Calculations on a film, in (001) orientation, of Nb₂Ta (about 10 Å thick, with V for the outermost Nb) with HSE12 yield a density of states within about 0.2 eV of the Fermi level of 0.686 states/eV per atom.